Simulation summary

TaNbW2Se8 in No. 25
functional: LDA
mean density of states in a window of roughly ±0.4 eV centred on E_F: 0.363 states/eV per atom

Li2TiO3 in No. 15, (0 1 0) facet, slab thickness = 8.6 Å
functional: PBEsol
ionisation energy: 6.46 eV

face-centered cubic Pt, zinc at a substitutional site (Zn_{Pt}), substituted fraction x = 1/27
functional: optB88-vdW
mean density of states in a window of roughly ±0.4 eV centred on E_F: 1.320 states/eV per atom

InGaBAs3 in P3m1, (11-20) surface, 3.9 Å film
functional: LDA
E_vac − E_CBM: 3.91 eV

Si3C in No. 44, (1 1 0) facet, slab thickness = 16.1 Å
functional: PBEsol
surface energy per unit area: 1.51 J/m^2

TiGeO4 in No. 65, neutral germanium monovacancy (V_{Ge}), supercell of 24 atoms
functional: PBEsol
average outward relaxation of the first-neighbor shell around the defect: 0.201 angstrom
maximum displacement of a host atom from its unrelaxed position: 0.494 angstrom

C49 ZrSi2
functional: PBEsol
mean density of states in a window of roughly ±0.4 eV centred on E_F: 0.252 states/eV per atom

Ti4AlC2Sb in No. 187, gallium on the aluminum site (Ga_{Al}), substituted fraction x = 1/4
functional: PET-OMat-S (machine-learned potential)
substitutional energy: -0.21 eV

beta-Si3N4 in P63/m, (0001) surface, 7.3 Å film
functional: PBE
E_vac − E_CBM: 3.82 eV
lab value: Si3N4 (amorphous): electron affinity = 2.1 eV

ordered Sc0.6Al0.4N in No. 12
functional: MACE-MPA-0 (machine-learned potential)
atomic volume: 10.4 Å³ per atom

rock-salt YN in Fm-3m, (001) surface, 9.8 Å film
functional: PBE
mean nearest-neighbour (NN) spacing: 2.351 angstrom
film thickness (nucleus to nucleus): 7.229 angstrom
min. internuclear distance: 2.344 angstrom

SnSe2 in P6222, (10-11) surface, 10.1 Å film
functional: PBE
min. internuclear distance: 2.397 angstrom

Pb3S2Se in No. 2, neutral sulfur monovacancy (V_{S}) (site 1 of 3), 36-atom supercell, elemental reference states
functional: PBEsol
ΔE_f: 2.27 eV

Y2ScAlN4 in No. 166, silicon on the nitrogen site (Si_{N}) (next to 3 Al and 3 Y), substituted fraction x = 1/16
functional: rev-vdW-DF2
calculated widest band gap in the vicinity of the Fermi level: 0.488 eV
calculated HOMO-LUMO gap: 0.000 eV

4H-Ag in P63/mmc, (0001) surface, 16.3 Å film
functional: PBEsol
mean density of states in a window of roughly ±0.2 eV centred on E_F: 0.290 states/eV per atom

BiS2 in No. 12, (0 0 1) facet, slab thickness = 13.2 Å
functional: PBE
surface energy per unit area: 0.09 J/m^2